Simulation summary

- Li2ZrBr6 (P-31m): r²SCAN+rVV10 modulus of the zirconium nuclear quadrupole coupling e²Qq/h 0.748 MHz, highest Zr NQR frequency 0.225 MHz, zz component of the Br electric-field-gradient tensor in its principal axis system 10.6 ×10²¹ V/m², Br-site field-gradient asymmetry parameter 0.06, modulus of the bromine nuclear quadrupole coupling e²Qq/h 78.9 MHz, highest Br NQR frequency 39.5 MHz
- Mo2GaC MAX phase (P63/mmc): r²SCAN modulus of the gallium nuclear quadrupole coupling e²Qq/h 50.8 MHz, highest Ga NQR frequency 25.4 MHz, zz component of the C electric-field-gradient tensor in its principal axis system 0.11 ×10²¹ V/m², C-site field-gradient asymmetry parameter 0.00
- copper indium telluride (Pmn2_1): r²SCAN+rVV10 modulus of the indium nuclear quadrupole coupling e²Qq/h 176 MHz, highest In NQR frequency 29.3 MHz
- Ge3OZr5 (P6_3/mcm): r²SCAN modulus of the oxygen nuclear quadrupole coupling e²Qq/h 0.432 MHz, highest O NQR frequency 0.130 MHz
- As2BaEuMg (Cmc2_1): r²SCAN+rVV10 modulus of the europium nuclear quadrupole coupling e²Qq/h 202 MHz, highest Eu NQR frequency 60.2 MHz, zz component of the Mg electric-field-gradient tensor in its principal axis system -0.88 ×10²¹ V/m², Mg-site field-gradient asymmetry parameter 0.93, modulus of the magnesium nuclear quadrupole coupling e²Qq/h 4.22 MHz, highest Mg NQR frequency 1.13 MHz
- Cl6CsCu2Rb2 (C2/m): r²SCAN+U+rVV10 modulus of the rubidium nuclear quadrupole coupling e²Qq/h 5.18 MHz, highest Rb NQR frequency 2.63 MHz, zz component of the Cu electric-field-gradient tensor in its principal axis system -5.36 ×10²¹ V/m², Cu-site field-gradient asymmetry parameter 0.47, modulus of the copper nuclear quadrupole coupling e²Qq/h 28.5 MHz, highest Cu NQR frequency 14.8 MHz
- Ac2PH2Br (P-3m1): r²SCAN modulus of the hydrogen nuclear quadrupole coupling e²Qq/h 0.022 MHz, highest H NQR frequency 0.017 MHz, zz component of the Br electric-field-gradient tensor in its principal axis system 5.14 ×10²¹ V/m², Br-site field-gradient asymmetry parameter 0.00, modulus of the bromine nuclear quadrupole coupling e²Qq/h 38.4 MHz, highest Br NQR frequency 19.2 MHz
- V2MoRh (P4/mmm): r²SCAN modulus of the molybdenum nuclear quadrupole coupling e²Qq/h 3.69 MHz, highest Mo NQR frequency 1.11 MHz, zz component of the Rh electric-field-gradient tensor in its principal axis system -7.18 ×10²¹ V/m², Rh-site field-gradient asymmetry parameter 0.00
- copper aluminum diselenide (R3m): r²SCAN modulus of the aluminum nuclear quadrupole coupling e²Qq/h 8.91 MHz, highest Al NQR frequency 2.67 MHz
- Ba2LaUO6 (I4/m): r²SCAN+U modulus of the lanthanum nuclear quadrupole coupling e²Qq/h 8.43 MHz, highest La NQR frequency 1.81 MHz
- CuRuY4 (C2/c): r²SCAN modulus of the copper nuclear quadrupole coupling e²Qq/h 17.0 MHz, highest Cu NQR frequency 8.94 MHz
- Au2Zn2Sb (I4/mmm): r²SCAN modulus of the antimony nuclear quadrupole coupling e²Qq/h 68.0 MHz, highest Sb NQR frequency 20.4 MHz
- Ba2Ge2Sr (C2/c): r²SCAN modulus of the strontium nuclear quadrupole coupling e²Qq/h 34.7 MHz, highest Sr NQR frequency 5.32 MHz, zz component of the Ge electric-field-gradient tensor in its principal axis system 8.42 ×10²¹ V/m², Ge-site field-gradient asymmetry parameter 0.93, modulus of the germanium nuclear quadrupole coupling e²Qq/h 39.9 MHz, highest Ge NQR frequency 6.16 MHz
- MnTi3S8 (R-3m): r²SCAN+rVV10 modulus of the titanium nuclear quadrupole coupling e²Qq/h 10.4 MHz, highest Ti NQR frequency 2.21 MHz
- Na2SrSn4 (C2/c): r²SCAN modulus of the strontium nuclear quadrupole coupling e²Qq/h 7.91 MHz, highest Sr NQR frequency 1.28 MHz
- Cr3Mg2S8Sc (R-3m): r²SCAN modulus of the scandium nuclear quadrupole coupling e²Qq/h 5.58 MHz, highest Sc NQR frequency 1.20 MHz, zz component of the Cr electric-field-gradient tensor in its principal axis system 1.25 ×10²¹ V/m², Cr-site field-gradient asymmetry parameter 0.25, modulus of the chromium nuclear quadrupole coupling e²Qq/h 4.53 MHz, highest Cr NQR frequency 2.29 MHz